{"formula": "cubic perovskite VRbF₃", "xc": "r2SCAN+U", "bulk over shear modulus": 1.83, "longitudinal sound speed [km/s]": 5.45, "transverse sound speed [km/s]": 3.06, "mean sound speed [km/s]": 3.41, "Debye temperature [K]": 415, "minimum lattice thermal conductivity [W/(m K)]": 1.1}
{"formula": "Ga₄Ni₂La₃", "sg": "#12", "xc": "r²SCAN", "remark": "metallic, and in good metals electrons carry most of the heat", "bulk over shear modulus": 2.10, "longitudinal sound speed [km/s]": 4.06, "transverse sound speed [km/s]": 2.19, "mean sound speed [km/s]": 2.44, "Debye temperature [K]": 261, "minimum lattice thermal conductivity [W/(m K)]": 0.61}
{"formula": "TiCr₂FeO₆", "sg": "#1", "xc": "r2SCAN+U", "bulk over shear modulus": 2.47, "longitudinal sound speed [km/s]": 8.11, "transverse sound speed [km/s]": 4.16, "mean sound speed [km/s]": 4.66, "Debye temperature [K]": 641, "minimum lattice thermal conductivity [W/(m K)]": 2.0}
{"formula": "Ba₂SbI", "sg": "#166", "xc": "r2SCAN+rVV10", "bulk over shear modulus": 1.74, "longitudinal sound speed [km/s]": 2.95, "transverse sound speed [km/s]": 1.68, "mean sound speed [km/s]": 1.87, "Debye temperature [K]": 156, "minimum lattice thermal conductivity [W/(m K)]": 0.28}
{"formula": "Ga₄V₃", "sg": "#129", "xc": "r²SCAN", "remark": "metallic, and in good metals electrons carry most of the heat", "bulk over shear modulus": 1.34, "longitudinal sound speed [km/s]": 5.76, "transverse sound speed [km/s]": 3.52, "mean sound speed [km/s]": 3.89, "Debye temperature [K]": 471, "minimum lattice thermal conductivity [W/(m K)]": 1.2}
{"formula": "Al₅RhNiSr", "sg": "#44", "xc": "r²SCAN", "remark": "metallic, and in good metals electrons carry most of the heat", "bulk over shear modulus": 1.65, "longitudinal sound speed [km/s]": 5.73, "transverse sound speed [km/s]": 3.32, "mean sound speed [km/s]": 3.68, "Debye temperature [K]": 418, "minimum lattice thermal conductivity [W/(m K)]": 1.0}
{"formula": "MoBiF₆", "sg": "#148", "xc": "r2SCAN+U", "bulk over shear modulus": 1.20, "longitudinal sound speed [km/s]": 2.50, "transverse sound speed [km/s]": 1.57, "mean sound speed [km/s]": 1.73, "Debye temperature [K]": 203, "minimum lattice thermal conductivity [W/(m K)]": 0.49}
{"formula": "Ti2Si3", "sg": "Fmmm", "xc": "r²SCAN", "remark": "metallic, and in good metals electrons carry most of the heat", "bulk over shear modulus": 1.34, "longitudinal sound speed [km/s]": 8.20, "transverse sound speed [km/s]": 5.02, "mean sound speed [km/s]": 5.54, "Debye temperature [K]": 674, "minimum lattice thermal conductivity [W/(m K)]": 1.7}
{"formula": "CuIr₂Rh", "sg": "#12", "xc": "r²SCAN", "remark": "metallic, and in good metals electrons carry most of the heat", "bulk over shear modulus": 1.98, "longitudinal sound speed [km/s]": 5.40, "transverse sound speed [km/s]": 2.97, "mean sound speed [km/s]": 3.31, "Debye temperature [K]": 413, "minimum lattice thermal conductivity [W/(m K)]": 1.1}
{"formula": "Sn₈O₁₃P₂", "sg": "#12", "xc": "r²SCAN", "bulk over shear modulus": 1.24, "longitudinal sound speed [km/s]": 3.34, "transverse sound speed [km/s]": 2.08, "mean sound speed [km/s]": 2.29, "Debye temperature [K]": 269, "minimum lattice thermal conductivity [W/(m K)]": 0.65}
{"formula": "Sc₂Y₃", "sg": "#166", "xc": "r²SCAN", "remark": "metallic, and in good metals electrons carry most of the heat", "bulk over shear modulus": 1.65, "longitudinal sound speed [km/s]": 4.42, "transverse sound speed [km/s]": 2.56, "mean sound speed [km/s]": 2.84, "Debye temperature [K]": 272, "minimum lattice thermal conductivity [W/(m K)]": 0.55}
{"formula": "Al₇AuBa₂", "sg": "#99", "xc": "r²SCAN", "remark": "metallic, and in good metals electrons carry most of the heat", "bulk over shear modulus": 1.67, "longitudinal sound speed [km/s]": 4.80, "transverse sound speed [km/s]": 2.77, "mean sound speed [km/s]": 3.07, "Debye temperature [K]": 321, "minimum lattice thermal conductivity [W/(m K)]": 0.71}
{"formula": "Mg₂BiYO₆", "sg": "#146", "xc": "r²SCAN", "bulk over shear modulus": 1.79, "longitudinal sound speed [km/s]": 6.18, "transverse sound speed [km/s]": 3.50, "mean sound speed [km/s]": 3.89, "Debye temperature [K]": 503, "minimum lattice thermal conductivity [W/(m K)]": 1.4}
{"formula": "Ir₄HfLa₂Si₃", "sg": "#115", "xc": "r²SCAN", "remark": "metallic, and in good metals electrons carry most of the heat", "bulk over shear modulus": 2.48, "longitudinal sound speed [km/s]": 4.68, "transverse sound speed [km/s]": 2.40, "mean sound speed [km/s]": 2.69, "Debye temperature [K]": 302, "minimum lattice thermal conductivity [W/(m K)]": 0.75}
{"formula": "Ni₂Zr₂Si₃", "sg": "#63", "xc": "r²SCAN", "remark": "metallic, and in good metals electrons carry most of the heat", "bulk over shear modulus": 1.70, "longitudinal sound speed [km/s]": 7.03, "transverse sound speed [km/s]": 4.04, "mean sound speed [km/s]": 4.48, "Debye temperature [K]": 545, "minimum lattice thermal conductivity [W/(m K)]": 1.4}
{"formula": "SnZnMn₄C₂", "sg": "#187", "xc": "r²SCAN", "remark": "metallic, and in good metals electrons carry most of the heat", "bulk over shear modulus": 1.51, "longitudinal sound speed [km/s]": 5.24, "transverse sound speed [km/s]": 3.11, "mean sound speed [km/s]": 3.44, "Debye temperature [K]": 441, "minimum lattice thermal conductivity [W/(m K)]": 1.2}